Simulation summary

r2SCAN+rVV10 gives Rb2U3SnS8 (space group R3m, #160) a volume of 32.2 Å³/atom.